Computed values

We ran PBE0 on SnTiSr$_{2}$O$_{6}$(100) surface (I4/m) (8.5-Å-thick slab) and found that its calculated min. direct gap is 4.679 eV.
We ran r2SCAN on H$_{2}$Cd$_{2}$O$_{2}$BrCl(11$\bar{2}$0) surface (P3m1) (7.4-Å-thick slab) and found that its calculated min. direct gap is 3.466 eV.
When a (10-10) film of ZnTe (about 7 Å thick, with Se for the outermost Te) is calculated with r2SCAN, the calculated min. direct gap is 2.410 eV.
When Al$_{5}$PAs$_{4}$(11$\bar{2}$0) surface (R3m) (8.0-Å-thick slab) is calculated with MS2, the calculated min. direct gap is 1.725 eV.